First-principles data

Calculations on ZrTiAs (space group I4/mmm) with PBEsol+DMFT at 600 K with a fixed double counting, paramagnetic yield a paramagnetic DMFT band gap of 0.0 eV, a DMFT mass renormalization of 1.2, a Sommerfeld constant per formula unit calculated within DMFT of 4.4 mJ/(mol K²), a largest DMFT instantaneous local moment m_inst along the spin quantisation axis of 1.65 Bohr magnetons and a maximum single-axis long-lived local moment of the paramagnetic phase from DMFT of 0.2 Bohr magnetons.
With r2SCAN+D4, we obtain for tetragonal LuOCl (space group P4/nmm) a cell volume per atom of 15.9 A^3/atom.
With r2SCAN+U, we obtain for orthorhombic Co2RbF7 (space group Amm2) a net spin moment of 0.00 μB/atom.
With DFT-r2SCAN, we obtain for monoclinic V2Cu3Li3O8 (space group Pm) a cell volume per atom of 11.0 A^3/atom.